Calculated properties

r2SCAN meta-GGA gives the Ag-doped (101̄1)[12̄10] symmetric tilt GB in hcp Ru (area per solute atom of 0.66 nm²) (remark: this method missed its lab check) a segregation energy from a substitutional site in bulk Ru (negative if bound) (most stable site) of -0.32 eV.
DFT (PBEsol) predicts that a rutile TiO₂ supercell (8 formula units) with 1 Al and 1 Ta substituting for Ti atoms (lowest-energy configuration found, (110) film coherently strained to RuO₂, space group Cm, ideal rutile axes with a ≤ b, single domain at 0 K and constant strain) (remark: the same calculation in r2SCAN+rVV10 missed its lab check; for one orientation of the dopants; the cell is polar, so this may be a frozen ferroelectric's response; undoped rutile TiO2 comes out much too soft) has a mean static permittivity of 115, a static permittivity normal to the film of 87.5, a static permittivity along a of 91.1, a static permittivity along b of 91.1 and a static permittivity along c of 162.
HSE06 on r2SCAN geometries predicts that a Zn atom (bonded to 4 O; 3.25 Å from the defect) at an O vacancy (charge 0; the missing O was bonded to 1 In, 1 Ga and 1 Zn; nearest metals Ga at 1.5 Å, Zn at 1.7 Å, In at 2.3 Å, Zn at 3.0 Å and Zn at 3.2 Å) in amorphous InGaZnO4 of low density (5.24 g/cm³) (remark: such values missed their lab check; a learned potential made the glass; the structure isn't a minimum in HSE06) has a quadrupole coupling C_Q of ⁶⁷Zn of 21.3 MHz.
PBEsol on HSE06 geometries predicts that Au on Hf's site in monoclinic HfO2 [P21/c] (charge 0, spin 1/2, about C1 symmetry) (remark: this charge is never the stable one) has a net spin on all the Au atoms of 0.02 electrons, a net spin on all the Hf atoms of -0.02 electrons and a net spin on all the O atoms of 1.00 electrons.
vdW-DF2 predicts that MgCp2 adsorbed on bare Cu(111) (coverage 1.14 per nm², intact) (remark: the same calculation in r2SCAN+rVV10 missed its lab check; partly dissociated, with a bond stretched by over 18%; at best metastable, as a reacted form is lower in r2SCAN+rVV10) has an adsorption energy (negative if bound) of -0.26 eV.
r2SCAN+rVV10 predicts that the Fe_{W} defect in 2H-S₂W [P6₃/mmc] has a local moment on the Fe atom (charge 0, in its PAW sphere) of 2.12 μB, a local moment on the Fe atom (charge -1, in its PAW sphere) of 2.38 μB, a local moment on the Fe atom (charge -2, in its PAW sphere) of 2.69 μB and a local moment on the Fe atom (charge -3, in its PAW sphere) of 3.36 μB.
ωB97M-V//r2SCAN+rVV10 gives the reaction O-H* + HfI4 → O-HfI3* + HI at a full inhibitor layer of (dimethylamino)trimethylsilane (bound by SiMe3(NMe2) + H* → SiC3H9* + C2H7N; 2.8 per nm²) on OH-terminated amorphous SiO₂ (4.1 OH nm⁻²) (slab cell with a surface area of 1.45 nm²) (remark: not checked against measurements; one patch of a glass that a learned potential made; the slab has a lower form) a reaction energy (from the separated reactants to the adsorbed products) of 0.75 eV and a reaction energy (from the separated reactants to the separated products) of 0.77 eV.
detailed balance with unit sticking on optB88-vdW//rev-vdW-DF2 predicts that HCHO adsorbed on Pt(111) (remark: the same calculation in rev-vdW-DF2 missed its lab check on binding energies) has a log10 of the desorption rate constant in s⁻¹ (200 °C) of 11.2, a log10 of the desorption rate constant in s⁻¹ (300 °C) of 12.2 and a log10 of the desorption rate constant in s⁻¹ (400 °C) of 12.9.
r2SCAN meta-GGA gives the Hᵢ defect in beta-N₄Si₃ [P6₃/m] (spin-polarized, total moment 1 μB at charge state 0 and 0 μB at charge state -1, not the lowest-energy structure but a metastable one at charge state -1) (remark: one charge is never the lowest (negative U); one vibration describes it poorly; such barriers missed their lab check, and real ones can be far lower) a Marcus capture barrier (hole capture at charge -1) of 0.04 eV.
r2SCAN meta-GGA predicts that interstitial Mo in amorphous In₂O₃ (defect charge 0, energetically preferred site of each cell, arithmetic mean over cells) (remark: not checked against measurements; a learned potential made the glass; charge or spin leaves the guest in some cells) has a solution energy (against bulk Mo) of -0.12 eV and a solution energy (against a free Mo atom) of -5.73 eV.
DFT-LDA gives the perovskite compound LaScO₃ (biaxially strained (111) film, ε = -2%, space group P21/c, pseudo-cubic frame with a ≤ b ≤ c) (remark: not checked against measurements) a lattice constant a of 3.939 Å, a lattice constant b of 3.981 Å, a lattice constant c of 3.981 Å, a volume per formula unit of 62.36 Å³, a mean bond angle at the anions that join octahedra of 148.6 degrees and a largest deviation of a cell angle from 90° of 1.9 degrees.
DD-RSH-CAM gives C on F's site in rutile MgF2 [P42/mnm] (remark: the host's gap may be too wide) a transition level above valence band (+3/+2) of 6.60 eV, a transition level below conduction band (+3/+2) of 7.61 eV, a transition level above valence band (+2/0) of 7.66 eV, a transition level below conduction band (+2/0) of 6.55 eV, a transition level above valence band (0/-1) of 10.65 eV and a transition level below conduction band (0/-1) of 3.55 eV.
HISS + transition-state theory with a kT/h prefactor predicts that a first-layer C_Si antisite with one dangling bond and three C nearest neighbors close to the SiO₂ interface on the polar surfaces of 4H-SiC (model 4) (0.9 Å into the 4H-SiC from interface 1, the Si face, (0001), of 4H-SiC against SiO2, total charge 0, reaction: C• + HF → C-F + H) (remark: one path at one site in one model; not checked against measurements) has a log10 of the zero-point-corrected forward rate per second (at 125 °C) of -20.7, a log10 of the zero-point-corrected forward rate per second (at 400 °C) of -6.7, a log10 of the zero-point-corrected reverse rate per second (at 125 °C) of -1.8 and a log10 of the zero-point-corrected reverse rate per second (at 400 °C) of 4.4.
r2SCAN+rVV10 predicts that Si-doped polar orthorhombic Hf₀.₅Zr₀.₅O₂ (Pca2₁) with Si on 3.12% of cation sites (zero stress, single Zr₁₆Hf₁₅SiO₆₄ SQS, homogeneous polarization switching via Pbcm, O ions crossing the cation planes) (remark: not checked against measurements) has a switching barrier of 158.1 meV per formula unit, an energy of the reversed state relative to the start, with the dopants left in place of 2.2 meV per formula unit and a spontaneous polarization (half the charge switched along c) of 71.7 μC/cm².
B2GP-PLYP-D3(BJ)//ωB97X-D3(BJ) gives gaseous RuCp⁻ (quintet, anion of: (cyclopentadienyl)ruthenium) (remark: a ground state's spin is unsure) an electronic energy of the triplet relative to the quintet of -0.09 eV.
r2SCAN + T-matrix and Boltzmann transport gives the Co_{Al} defect in alpha-Al₂O₃ (charge q = 0, n_def = 1×10²⁰ cm⁻³) (remark: this method missed its lab check) a mean phonon-defect scattering rate (2 THz) of 0.16 ns⁻¹, a mean phonon-defect scattering rate (3 THz) of 0.88 ns⁻¹, a mean phonon-defect scattering rate (4 THz) of 3.1 ns⁻¹, a mean phonon-defect scattering rate (6 THz) of 21 ns⁻¹, a mean phonon-defect scattering rate (8 THz) of 36 ns⁻¹ and a mean phonon-defect scattering rate (12 THz) of 50 ns⁻¹.
HSE06 hybrid DFT predicts that substitutional defect Ag_In in an unsupported InSe sheet one monolayer thick (remark: such sites, shapes and spins missed their lab check) has a net spin moment (charge -2) of 0.0 μB, a distance from the Ag atom to its nearest neighbour, In (charge -2) of 2.69 Å and a Bader charge of the Ag atom (charge -2) of 0.09 e.
RPBE on r2SCAN geometries gives an extra Cu atom in amorphous Ta50Si20N30 (relaxed from the largest voids, mean over sites) (remark: not checked against measurements; a learned potential made the glass) a solution energy (against bulk Cu) of 0.52 eV.
HISS gives the Co_{Si} defect in 4H-CSi (at the h site of Si, total magnetic moment 3 μ_B for q = 0 and 4 μ_B for q = -1, metastable configuration for q = 0) (remark: the spin is unsure; such values missed their lab check) a relaxation energy (charge 0, from the geometry of charge -1) of 0.30 eV, a Huang Rhys factor (charge 0, from the geometry of charge -1) of 4.5, an effective phonon energy (charge 0, along the 0/-1 configuration coordinate) of 57 meV, a relaxation energy (charge -1, from the geometry of charge 0) of 0.32 eV, a Huang Rhys factor (charge -1, from the geometry of charge 0) of 4.6 and an effective phonon energy (charge -1, along the 0/-1 configuration coordinate) of 61 meV.
LAK predicts that tetragonal C₂NiSc [P4/nmm] (r²SCAN geometry) has a ballistic conductance per area (across the (001) plane) of 0.536 ×10¹⁵ S/m², a ballistic conductance per area (across the (100) plane) of 0.526 ×10¹⁵ S/m², a ballistic conductance per area (across the (110) plane) of 0.557 ×10¹⁵ S/m², a ballistic conductance per area (across the (101) plane) of 0.539 ×10¹⁵ S/m² and a ballistic conductance per area (across the (111) plane) of 0.556 ×10¹⁵ S/m².
transition-state theory on r2SCAN-D4//ωB97M-V with Lindemann falloff predicts that the gas-phase reaction Sc(acac)3 → Sc(CH3C(O)CHC(CH2)O)(acac) + Hacac (Hacac: acetylacetone (enol), acac: acetylacetonate) (remark: the same calculation in ωB97M-V missed its lab check on main-group rates; the saddle lies below the separated products) has a log10 of an upper bound on the rate constant in s⁻¹ (300 °C, in 100 Pa of N2) of -5.9.
harmonic transition-state theory on r2SCAN+rVV10//rev-vdW-DF2 gives H₂(ads) → 2 H(ads) on Ir(111) with 13.6 preadsorbed F atoms per nm² (lateral cell area: 1.03 nm²) (remark: the same calculation in rev-vdW-DF2 missed its lab check on clean surfaces' barriers) a log10 of the forward rate constant in s⁻¹ (200 °C) of 9.4, a log10 of the forward rate constant in s⁻¹ (300 °C) of 10.0, a log10 of the forward rate constant in s⁻¹ (400 °C) of 10.4, a log10 of the backward rate constant in s⁻¹ (300 °C, per site at unit coverages) of 10.2 and a log10 of the reaction probability per collision from the gas (300 °C, if the layer doesn't block it) of 0.0.
transition-state theory on r2SCAN+rVV10 predicts that the reaction GeH4(g) + Cl* → H* + GeH3Cl(g) (exchange with a surface group; the two bonds swap partners) at a surface Si atom on Cl-terminated Si(001)-(2×1) with a subsurface Ge neighbour (one atom, just below the reaction site) (lateral cell area of 2.36 nm²) (remark: not checked against measurements) has a log10 of the rate of crossing the barrier in s⁻¹ (from the gas at 1 Torr, per free site, 400 °C) of -8.9, a log10 of the rate of crossing the barrier in s⁻¹ (from the gas at 1 Torr, per free site, 600 °C) of -6.1, a log10 of the rate of crossing the barrier in s⁻¹ (from the gas at 1 Torr, per free site, 800 °C) of -4.3 and a log10 of the rate of crossing the barrier in s⁻¹ (from the gas at 1 Torr, per free site, 1000 °C) of -3.1.
HSE06+rVV10 on r2SCAN+rVV10 geometries gives one palladium atom on an unsupported 1T-PtS₂ monolayer with two sulfur vacancies, one on each side, at the closest possible distance (adsorption configuration, supercell of 46 atoms excluding the adatom) a highest filled level relative to the vacuum (on the atom's side) of -6.17 eV and a lowest empty level relative to the vacuum (on the atom's side) of -4.79 eV.